- La3SnO (Cmmm, No. 65), 119Sn Mössbauer spectrum: r²SCAN+rVV10 tin isomer shift referenced to SnO2 or CaSnO3 1.82 mm/s, ΔE_Q(Sn) -0.66 mm/s, electric field gradient (EFG) V_zz at tin nuclei 7.73 ×10²¹ V/m², EFG asymmetry (Sn) 0.43
- SnSb2O3Br2 (P21/m, No. 11), 119Sn Mössbauer spectrum: r²SCAN+rVV10 tin isomer shift referenced to SnO2 or CaSnO3 3.35 mm/s, ΔE_Q(Sn) 1.67 mm/s, electric field gradient (EFG) V_zz at tin nuclei -19.6 ×10²¹ V/m², EFG asymmetry (Sn) 0.43
- Ba2AlSnS5 (Cmc21), 119Sn Mössbauer spectrum: r²SCAN+rVV10 tin isomer shift referenced to SnO2 or CaSnO3 2.63 mm/s, ΔE_Q(Sn) 0.62 mm/s, electric field gradient (EFG) V_zz at tin nuclei -7.31 ×10²¹ V/m², EFG asymmetry (Sn) 0.35
- Y2SnSi2 (P4/mbm, No. 127), 119Sn Mössbauer spectrum: r2SCAN meta-GGA tin isomer shift referenced to SnO2 or CaSnO3 2.33 mm/s, ΔE_Q(Sn) 1.53 mm/s, electric field gradient (EFG) V_zz at tin nuclei -18.4 ×10²¹ V/m², EFG asymmetry (Sn) 0.00
- Sn2Se3 (tin sesquiselenide) (R-3c, No. 167), 119Sn Mössbauer spectrum: r²SCAN+rVV10 tin isomer shift referenced to SnO2 or CaSnO3 2.69 mm/s, ΔE_Q(Sn) -0.11 mm/s, electric field gradient (EFG) V_zz at tin nuclei 1.35 ×10²¹ V/m², EFG asymmetry (Sn) 0.00
- Ca2SnVO6 (P21/c), 119Sn Mössbauer spectrum: r2SCAN meta-GGA tin isomer shift referenced to SnO2 or CaSnO3 0.12 mm/s, ΔE_Q(Sn) -0.69 mm/s, electric field gradient (EFG) V_zz at tin nuclei 8.16 ×10²¹ V/m², EFG asymmetry (Sn) 0.33
- SnSe2 (Fd-3m), 119Sn Mössbauer spectrum: r²SCAN+rVV10 tin isomer shift referenced to SnO2 or CaSnO3 1.34 mm/s, ΔE_Q(Sn) 0.01 mm/s, electric field gradient (EFG) V_zz at tin nuclei -0.157 ×10²¹ V/m², EFG asymmetry (Sn) 0.00
- SrHgSn (P63mc), 119Sn Mössbauer spectrum: r2SCAN meta-GGA tin isomer shift referenced to SnO2 or CaSnO3 2.03 mm/s, ΔE_Q(Sn) 0.24 mm/s, electric field gradient (EFG) V_zz at tin nuclei -2.93 ×10²¹ V/m², EFG asymmetry (Sn) 0.00
- Ni9AlSn2 (P4/mmm, No. 123), 119Sn Mössbauer spectrum: r2SCAN meta-GGA tin isomer shift referenced to SnO2 or CaSnO3 1.42 mm/s, ΔE_Q(Sn) -0.14 mm/s, electric field gradient (EFG) V_zz at tin nuclei 1.70 ×10²¹ V/m², EFG asymmetry (Sn) 0.00
- Nb4Sn2C (Pbam, No. 55), 119Sn Mössbauer spectrum: r2SCAN meta-GGA tin isomer shift referenced to SnO2 or CaSnO3 1.70 mm/s, ΔE_Q(Sn) 1.30 mm/s, electric field gradient (EFG) V_zz at tin nuclei -15.4 ×10²¹ V/m², EFG asymmetry (Sn) 0.27
- Ca2Au3Sn (Pmm2), 119Sn Mössbauer spectrum: r2SCAN meta-GGA tin isomer shift referenced to SnO2 or CaSnO3 1.93 mm/s, ΔE_Q(Sn) -1.63 mm/s, electric field gradient (EFG) V_zz at tin nuclei 19.4 ×10²¹ V/m², EFG asymmetry (Sn) 0.26
- γ-Cu3Sn (Fm-3m, No. 225), 119Sn Mössbauer spectrum: r2SCAN meta-GGA tin isomer shift referenced to SnO2 or CaSnO3 1.51 mm/s, ΔE_Q(Sn) 0.00 mm/s
- AgIn2Sn (P4/mmm), 119Sn Mössbauer spectrum: r2SCAN meta-GGA tin isomer shift referenced to SnO2 or CaSnO3 2.92 mm/s, ΔE_Q(Sn) -0.39 mm/s, electric field gradient (EFG) V_zz at tin nuclei 4.75 ×10²¹ V/m², EFG asymmetry (Sn) 0.00
- K3PaSn2Te6 (C2/m), 119Sn Mössbauer spectrum: r²SCAN+rVV10 tin isomer shift referenced to SnO2 or CaSnO3 3.67 mm/s, ΔE_Q(Sn) 0.13 mm/s, electric field gradient (EFG) V_zz at tin nuclei -1.61 ×10²¹ V/m², EFG asymmetry (Sn) 0.08
- Tl2U2SnSe6 (C2/m, No. 12), 119Sn Mössbauer spectrum: r²SCAN+rVV10 tin isomer shift referenced to SnO2 or CaSnO3 3.86 mm/s, ΔE_Q(Sn) 0.14 mm/s, electric field gradient (EFG) V_zz at tin nuclei -1.72 ×10²¹ V/m², EFG asymmetry (Sn) 0.10
- Mg4GaSn4 (I4/mmm), 119Sn Mössbauer spectrum: r2SCAN meta-GGA tin isomer shift referenced to SnO2 or CaSnO3 2.59 mm/s, ΔE_Q(Sn) -0.62 mm/s, electric field gradient (EFG) V_zz at tin nuclei 7.02 ×10²¹ V/m², EFG asymmetry (Sn) 0.59
- Pt2SnTe3 (P-3m1, No. 164), 119Sn Mössbauer spectrum: r²SCAN+rVV10 tin isomer shift referenced to SnO2 or CaSnO3 2.69 mm/s
- La4SnSe2S (Imma, No. 74), 119Sn Mössbauer spectrum: r²SCAN+rVV10 tin isomer shift referenced to SnO2 or CaSnO3 2.01 mm/s, ΔE_Q(Sn) 0.06 mm/s, electric field gradient (EFG) V_zz at tin nuclei -0.77 ×10²¹ V/m², EFG asymmetry (Sn) 0.05
- Ta2Sn (I4/mmm, No. 139), 119Sn Mössbauer spectrum: r2SCAN meta-GGA tin isomer shift referenced to SnO2 or CaSnO3 1.47 mm/s, ΔE_Q(Sn) 0.37 mm/s, electric field gradient (EFG) V_zz at tin nuclei -4.47 ×10²¹ V/m², EFG asymmetry (Sn) 0.00
- Dy3SnC (Pm-3m, No. 221), 119Sn Mössbauer spectrum: r2SCAN meta-GGA tin isomer shift referenced to SnO2 or CaSnO3 1.63 mm/s, ΔE_Q(Sn) 0.00 mm/s
- ordered CaPt2Sn0.5Si1.5 (P-4m2, No. 115), 119Sn Mössbauer spectrum: r2SCAN meta-GGA tin isomer shift referenced to SnO2 or CaSnO3 1.51 mm/s, ΔE_Q(Sn) 1.13 mm/s, electric field gradient (EFG) V_zz at tin nuclei -13.7 ×10²¹ V/m², EFG asymmetry (Sn) 0.00
- K3Tl3SnO8 (R-3m), 119Sn Mössbauer spectrum: r2SCAN meta-GGA tin isomer shift referenced to SnO2 or CaSnO3 0.33 mm/s, ΔE_Q(Sn) -0.41 mm/s, electric field gradient (EFG) V_zz at tin nuclei 4.93 ×10²¹ V/m², EFG asymmetry (Sn) 0.00
- Ba3Al2Sn2 (Immm, No. 71), 119Sn Mössbauer spectrum: r2SCAN meta-GGA tin isomer shift referenced to SnO2 or CaSnO3 1.87 mm/s, ΔE_Q(Sn) 0.57 mm/s, electric field gradient (EFG) V_zz at tin nuclei -6.14 ×10²¹ V/m², EFG asymmetry (Sn) 0.87
- SrSnS3 (Pnma), 119Sn Mössbauer spectrum: r2SCAN meta-GGA tin isomer shift referenced to SnO2 or CaSnO3 1.17 mm/s, ΔE_Q(Sn) 0.61 mm/s, electric field gradient (EFG) V_zz at tin nuclei -6.99 ×10²¹ V/m², EFG asymmetry (Sn) 0.60
- CaAuSn2 (Cmcm, No. 63), 119Sn Mössbauer spectrum: r2SCAN meta-GGA tin isomer shift referenced to SnO2 or CaSnO3 2.33 mm/s, ΔE_Q(Sn) -1.07 mm/s, electric field gradient (EFG) V_zz at tin nuclei 12.0 ×10²¹ V/m², EFG asymmetry (Sn) 0.70
- Zr6Sn2Si (P-62m, No. 189), 119Sn Mössbauer spectrum: r2SCAN meta-GGA tin isomer shift referenced to SnO2 or CaSnO3 1.70 mm/s, ΔE_Q(Sn) -0.99 mm/s, electric field gradient (EFG) V_zz at tin nuclei 11.9 ×10²¹ V/m², EFG asymmetry (Sn) 0.00
- SrSn (Pnma, No. 62), 119Sn Mössbauer spectrum: r2SCAN meta-GGA tin isomer shift referenced to SnO2 or CaSnO3 1.97 mm/s, ΔE_Q(Sn) 1.64 mm/s, electric field gradient (EFG) V_zz at tin nuclei -19.0 ×10²¹ V/m², EFG asymmetry (Sn) 0.49
- BaSn2Sb2 (R-3m, No. 166), 119Sn Mössbauer spectrum: r²SCAN+rVV10 tin isomer shift referenced to SnO2 or CaSnO3 2.82 mm/s, ΔE_Q(Sn) 0.31 mm/s, electric field gradient (EFG) V_zz at tin nuclei -3.74 ×10²¹ V/m², EFG asymmetry (Sn) 0.00
- Tb3CuSnS7 (P63), 119Sn Mössbauer spectrum: r2SCAN meta-GGA tin isomer shift referenced to SnO2 or CaSnO3 1.37 mm/s, ΔE_Q(Sn) 0.26 mm/s, electric field gradient (EFG) V_zz at tin nuclei -3.14 ×10²¹ V/m², EFG asymmetry (Sn) 0.00
- BaPd4SnAs2 (P4/mmm, No. 123), 119Sn Mössbauer spectrum: r2SCAN meta-GGA tin isomer shift referenced to SnO2 or CaSnO3 1.73 mm/s, ΔE_Q(Sn) -0.16 mm/s, electric field gradient (EFG) V_zz at tin nuclei 1.96 ×10²¹ V/m², EFG asymmetry (Sn) 0.00
- LaIr2GaSn (P4/nmm), 119Sn Mössbauer spectrum: r2SCAN meta-GGA tin isomer shift referenced to SnO2 or CaSnO3 1.51 mm/s, ΔE_Q(Sn) 0.47 mm/s, electric field gradient (EFG) V_zz at tin nuclei -5.69 ×10²¹ V/m², EFG asymmetry (Sn) 0.00
- CaTiSn(PO4)3 (R3c, No. 161), 119Sn Mössbauer spectrum: r2SCAN meta-GGA tin isomer shift referenced to SnO2 or CaSnO3 -0.27 mm/s, ΔE_Q(Sn) -0.01 mm/s, electric field gradient (EFG) V_zz at tin nuclei 0.12 ×10²¹ V/m², EFG asymmetry (Sn) 0.00